Simulation summary

Within PET-MAD-S 1.6 (machine-learned potential), Sn6GeSi5 (P3m1) is found to have an enthalpy of formation of 0.2 eV atom⁻¹.
Ta₄VFe₃ (I4/mmm) was studied in PBEsol, where its DOS within ~0.4 eV of EF equals 0.877 states/eV per atom, its spin polarization P close to the Fermi level equals 26.72 % and its largest atomic spin magnetic moment equals 0.955 μ_B.
Within vdW-DF2, Fe2CoPt (I4/mmm) is found to have an average volume per atom of 14 Å³/atom.
Within PET-OMat-S (machine-learned potential), MoAl₂ (I4/mmm) is found to have an enthalpy of formation of -0.1 eV atom⁻¹.
Pb₂CdSnS₄ (Cmmm) was studied in PBEsol, where its lowest zone-centre optic mode frequency (negative when imaginary) equals 10.25 cm⁻¹, its reflectivity at 589 nm equals 46.52 %, its RI at 589 nm equals 4.391, its optical extinction coefficient at a wavelength of 589 nm equals 1.944, its RI at 193 nm equals 1.043 and its optical extinction coefficient at a wavelength of 193 nm equals 1.808.
Y₂SeO₆ (I4̄2m) ((110) in-plane biaxial strain of -3%) was studied in GLLB-SC, where its electron band mass equals 0.90 m_0.
Au3Ni5 (I-4m2) (spins ferromagnetic) was studied in BLYP, where its magnetic moment equals 0.3 μB per atom.
Within SCAN+rVV10, C₁₈H₄Cl₄As₄S₄ (P1̄) is found to have an average volume per atom of 16 Å³/atom.